DFT results

crystal  symmetry  method  remark  mixing energy relative to TiRh and VRh in the P4/mmm structure [meV per atom]
Rh₂VTi  P4/mmm  RPA@r2SCAN  -  37.84
Rh₄VTi₃  I4/mmm  DFT (r2SCAN)  doubtful: the cell and its end members may not have kept one structure  -5.044
Rh₄V₃Ti  I4/mmm  DFT (PBEsol)  doubtful: the cell and its end members may not have kept one structure  27.03